We ran r²SCAN on a (001)-oriented CaBi2O5 surface [Pbca, No. 61] and found that its valence band maximum below the vacuum level is 4.71 eV.

We ran r²SCAN on TlSnF3 [R3c, No. 161] and found that its crystal density is 6.15 g/cm³, its energy relative to the most stable decomposition products is 27 meV atom⁻¹ and its cohesive energy Ec is 3.81 eV atom⁻¹.

We ran r²SCAN on MgZr2N3 [I4/mmm, No. 139] and found that its formation energy from the elements is -1.72 eV atom⁻¹.

We ran r²SCAN on Y2ZrN3 [P-3m1, No. 164] and found that its crystal density is 6.33 g/cm³, its energy relative to the most stable decomposition products is 6 meV atom⁻¹, its cohesive energy Ec is 6.68 eV atom⁻¹ and its D(EF) is 0.18 per eV per atom.